Simulation summary

Calculations on Ti12Cu3Ni in I4/mmm with r2SCAN yield a density of 5.496 g/cm³, an average nearest-neighbor distance of 2.708 angstrom, a unit-cell edge length a of 5.787 angstrom, a lattice constant c of 14.86 angstrom, an average distance from Cu to its 12 nearest neighbors of 2.746 angstrom and an average distance from Ni to its 12 nearest neighbors of 2.732 angstrom.

With PBEsol, we obtain for Li2SnS2O in P1 a density of 3.289 g/cm³, an average nearest-neighbor distance of 2.109 angstrom, a unit-cell edge length a of 5.852 angstrom, a lattice constant b of 6.436 angstrom, a lattice constant c of 6.451 angstrom and an average distance from O to its 4 nearest neighbors of 2.006 angstrom.

With HSE06, we obtain for Ba5SeS3Te in Cm a density of 4.599 g/cm³, an average nearest-neighbor distance of 3.189 angstrom, a unit-cell edge length a of 14.67 angstrom, a lattice constant b of 6.615 angstrom, a lattice constant c of 10.39 angstrom and an interaxial angle β in the conventional cell of 134.9 °.

With r2SCAN, we obtain for Co2Cu3Al2 in C2/m a density of 7.404 g/cm³, an average nearest-neighbor distance of 2.415 angstrom and an average distance from Cu to its 12 nearest neighbors of 2.578 angstrom.

With PBEsol, we obtain for LaUAs2 in P4/mmm a density of 8.559 g/cm³, an average nearest-neighbor distance of 2.942 angstrom, an average distance from U to its 6 nearest neighbors of 2.945 angstrom and an average distance from La to its 6 nearest neighbors of 2.945 angstrom.

With r²SCAN+D3(BJ), we obtain for LuScCl4Br2 in C2 a density of 3.784 g/cm³, an average nearest-neighbor distance of 2.546 angstrom, a unit-cell edge length a of 6.508 angstrom, a lattice constant b of 11.65 angstrom, a lattice constant c of 6.365 angstrom and an interaxial angle β in the conventional cell of 108.5 °.

With PBEsol, we obtain for PdPt2Ni5 in Cmmm a density of 13.45 g/cm³, an average nearest-neighbor distance of 2.544 angstrom, a unit-cell edge length a of 7.196 angstrom, a lattice constant b of 7.375 angstrom, a lattice constant c of 3.676 angstrom and an average distance from Pt to its 12 nearest neighbors of 2.584 angstrom.

Calculations on LiMgWPd9 in I4/mmm with r2SCAN yield a density of 10.93 g/cm³, an average nearest-neighbor distance of 2.715 angstrom, a unit-cell edge length a of 5.511 angstrom, a lattice constant c of 23.47 angstrom, an average distance from Mg to its 12 nearest neighbors of 2.778 angstrom and an average distance from Li to its 12 nearest neighbors of 2.781 angstrom.

With r2SCAN, we obtain for Hf8Zr3TiN4 in C2/m a density of 10.86 g/cm³, an average nearest-neighbor distance of 2.207 angstrom, a unit-cell edge length a of 10.71 angstrom, a lattice constant b of 9.507 angstrom, a lattice constant c of 5.528 angstrom and an interaxial angle β in the conventional cell of 101.1 °.

Calculations on Y3Sn3Ge in Cmcm with r2SCAN yield a density of 6.281 g/cm³, an average nearest-neighbor distance of 3.005 angstrom, a unit-cell edge length a of 4.155 angstrom, a lattice constant b of 11.36 angstrom, a lattice constant c of 15.58 angstrom and an average distance from Ge to its 8 nearest neighbors of 3.056 angstrom.

Calculations on Hf4TeSe3H4I4 in R3m with HSE06+D3 yield a density of 7.851 g/cm³, an average nearest-neighbor distance of 2.451 angstrom, a unit-cell edge length a of 7.309 angstrom, a lattice constant c of 21.81 angstrom, an average distance from Te to its 6 nearest neighbors of 2.880 angstrom and an average distance from Se to its 6 nearest neighbors of 2.718 angstrom.

With r2SCAN, we obtain for SrScAgSSe2 in Cmcm a density of 5.154 g/cm³, an average nearest-neighbor distance of 2.646 angstrom, a unit-cell edge length a of 4.055 angstrom, a lattice constant b of 13.47 angstrom, a lattice constant c of 10.16 angstrom and an average distance from Sc to its 6 nearest neighbors of 2.779 angstrom.

With r2SCAN, we obtain for BaCa2Ag3O6 in C2/m a density of 6.043 g/cm³, an average nearest-neighbor distance of 2.200 angstrom, a unit-cell edge length a of 9.088 angstrom, a lattice constant b of 5.920 angstrom, a lattice constant c of 6.681 angstrom and an interaxial angle β in the conventional cell of 103.0 °.

With r2SCAN, we obtain for Mg6Y6Rh2Ag2ZnAu in P-6 a density of 5.634 g/cm³, an average nearest-neighbor distance of 2.840 angstrom, a unit-cell edge length a of 7.669 angstrom, a lattice constant c of 7.889 angstrom, an average distance from Zn to its 6 nearest neighbors of 2.741 angstrom and an average distance from Au to its 6 nearest neighbors of 2.741 angstrom.

With r2SCAN, we obtain for ordered Zr0.5Ti1.5Si in Fmm2 a density of 4.892 g/cm³, an average nearest-neighbor distance of 2.619 angstrom, an average distance from Zr to its 15 nearest neighbors of 3.049 angstrom and an average distance from Ti to its 15 nearest neighbors of 3.043 angstrom.

With HSE06, we obtain for LaLuGa2O6 in R32 a density of 8.085 g/cm³, an average nearest-neighbor distance of 2.029 angstrom, a unit-cell edge length a of 5.457 angstrom, a lattice constant c of 13.12 angstrom, an average distance from La to its 3 nearest neighbors of 2.349 angstrom and an average distance from Lu to its 3 nearest neighbors of 2.197 angstrom.